Simulation summary

Pd₄PtNiGe₃ (P1) / optB88-vdW / mean density of states in a window of roughly ±0.4 eV centred on E_F: 0.269 states/eV per atom
(001)-oriented α-TeVO₄ surface (P2₁/c), thickness t = 18.1 Å / GGA-PBEsol / EA: 4.78 eV